We ran r2SCAN+rVV10 on Cs₂AsSe₂ [No. 14] and found that its density is 4.10 g/cm³, its energy above competing phases is 16 meV/atom and its cohesive energy is 3.03 eV/atom.

When a Ca₆ZrO₈(2 1 1) slab [No. 225] is calculated with RPBE (remark: on (211), C next to Ca, H to O), the barrier to splitting gaseous CH4 in RPBE is 0.40 eV, the barrier to splitting adsorbed CH4 in RPBE is 0.53 eV, the transition-state energy for splitting CH4 in RPBE is 0.40 eV and the energy of CH4's fragments side by side in RPBE is 0.07 eV.

When Mo3Au2N2 [P-3m1] is calculated with DFT (r2SCAN), the density is 13.02 g/cm³, the energy above competing phases is 101 meV/atom, the cohesive energy is 4.97 eV/atom and the states at Fermi level is 0.51 per eV per atom.

We ran DFT (r2SCAN) on Pd2PtAl6 [Immm] and found that its volume is 17.1 Å³ per atom.

When CdBe2Se3 [Cmc21] is calculated with hybrid DFT (HSE06), the net moment is 0.00 μB per atom.

We ran DFT (r2SCAN) on Mn₄AlSi₃N₈ [No. 81] and found that its volume is 10.6 Å³ per atom.

We ran r2SCAN+rVV10 on ZnGa₂SnAs₄ [No. 121] and found that its shear modulus is 41 GPa and its Young's modulus is 103 GPa.

We ran DFT (r2SCAN) on CsAg₂VSe₃S [No. 5] (elements: metals) and found that its energy of the cheapest swap of two unlike atoms is 1.31 eV.

When La₅Tl₃ [No. 130] is calculated with DFT (r2SCAN), the density is 8.15 g/cm³, the energy above competing phases is 10 meV/atom, the cohesive energy is 3.71 eV/atom and the states at Fermi level is 0.71 per eV per atom.

When CaMnF4 [P4/mmm] is calculated with r2SCAN+U, the largest atomic moment is 4.43 μB, the magnetisation is 0.00 T and the lead of parallel spins over the best other order is -5 meV per magnetic atom.

We ran DFT (r2SCAN) on Ca₃SiO₅ [No. 129] and found that its density is 3.08 g/cm³ and its cohesive energy is 6.07 eV/atom. When Ca3SiO5 (hatrurite, R3m) is measured, the density is 3.02 g/cm³.

When TaNi [No. 129] is calculated with r2SCAN, from the Fermi surface, the mean plasma frequency is 4.85 eV.